Calculated properties

CH3NC(CH3)NCH(a) → CH3NC(CH3)N(a) + CH(a) at the Al-terminated NiAl(100) surface
functional: rev-vdW-DF2
carbon-nitrogen distance in the activated complex (bond being broken): 2.10 Å
transition-state imaginary-mode wavenumber with immobile slab atoms, sign dropped: 349 cm⁻¹
net Bader charge of the adsorbate at the transition state: -2.71 e
zero-point energy correction to the forward activation energy: -0.06 eV